DFT results

Task: estimate the TASK result for vacant O site near the boundary between non-crystalline La2O3 and non-crystalline HfO2 (4-coordinated site (all Hf) in amorphous HfO2, 2.2 Å away from interface 2) (remark: one site in one model; a metastable level in HSE06; the same calculation in HSE06 missed its lab check).
Answer: transition level above valence band of amorphous La2O3 (+1/0) 2.74 eV, transition level above valence band of amorphous La2O3 (0/-1) 3.57 eV and transition level above valence band of amorphous La2O3 (-1/-2) 3.63 eV

Task: estimate the HSE06 result for interstitial-type H defect near the boundary of non-crystalline La2O3 on non-crystalline SiO2 (at a depth of 3.0 Å in amorphous La2O3 from interface 2, bonded to 1 La + 1 O for q = +1 and to 3 La for q = -1) (remark: one site in one model; a metastable level; the H stays a proton, with its electrons on the stack's own atoms; not converged with the cell's size; its depth differs with its charge; this method missed its lab check).
Answer: transition level above valence band of amorphous La2O3 (0/-1) 1.58 eV, transition level below conduction band of amorphous La2O3 (0/-1) 3.15 eV, transition level above valence band of amorphous SiO2 (0/-1) 3.69 eV and transition level below conduction band of amorphous SiO2 (0/-1) 3.78 eV